Mn₂Ir (Fd-3m, cubic) by LDA → total magnetic moment per atom 0.5 μ_B/atom
TiCoNi₂ (P4/mmm, tetragonal), +2% (001) biaxial strain, out-of-plane dimension fixed by PBEsol → total magnetic moment per atom 0.2 μ_B/atom
Ca₃Hg₃As₂Sb (P-62m, hexagonal) by HSE06 (remark: doubtful: it includes the strain energy of another functional's geometry) → formation energy from the elements -0.7 eV/atom
Fe₄CoIn₂ (R-3m, rhombohedral), -1.5% [0001] uniaxial strain by PBEsol+DMFT → long-time d-shell moment in the paramagnet (maximum over sites) 2.148 μ_B, highest instantaneous on-site magnetic moment of the d electrons 2.508 μ_B
MgAgAs-type LuNiSb by SevenNet-0 (machine-learned potential) → bulk elastic modulus 100 GPa
MgHg2Be2Te5 (R3m) by PET-OMAD-S (machine-learned potential) → elastic stiffness c44 13.36 GPa, Poisson's ratio (Hill) 0.343, longitudinal sound speed in the polycrystalline material 3.243 km/s, transverse sound velocity vt of the polycrystalline aggregate 1.587 km/s, Debye temperature derived from elastic moduli 172.5 K
Ca₄CoNi₃Ga₈ (Cm, monoclinic) by PBEsol → density of states N(E) averaged over approximately EF ± 0.4 eV 0.525 states/eV per atom
Ba₂CuNi₃P₈ (P-4m2, tetragonal), -3.6% [110] uniaxial strain by PBEsol → density of states N(E) averaged over approximately EF ± 0.4 eV 0.322 states/eV per atom, strain-induced change in total energy 7.910 meV per atom, uniaxial stress (+ tensile, − compressive) -4.005 GPa